DFT results

Calculations on Zr(MeCp) adsorbed on Si-terminated ZrSi2(021) (axes c < a < b) with rev-vdW-DF2 yield a d_min(Zr–Si), adsorbate Zr to surface Si of 2.65 Å, a shortest adsorbate-surface Zr-Zr bond length of 3.14 Å, a r_max(Zr–C), adsorbate-internal bonds of 2.52 Å and a maximum C–C bond distance in the adsorbate of 1.50 Å.